DFT results

| crystal | case | theory | remark | ΔE$_{seg}$ for the lowest-energy segregation site, bulk CoSi$_{2}$ substitutional reference (negative = attractive) [eV] |
|---|---|---|---|---|
| substitutional Ru on the Si site at the Si-terminated CoSi$_{2}$(111)/Ta-terminated WC-type TaN(0001) coincidence interface | 0.86 nm² of interface per solute atom, surface cell ratio 7:12, relative rotation 10.9°, residual TaN strain -2.2% / -2.2% | DFT (r2SCAN) | not checked against measurements; an idealized interface, with no sites tried inside the TaN; may depend strongly on the coverage; the solute relaxes over 1 Å off that site | -0.96 |